intermetallic RhCo3Ni2Ga6 (I4/mmm), cell parameters taken from RhCo3Ni2Al6 by HISS (remark: doubtful) => total magnetic moment per atom 0.4 μB/atom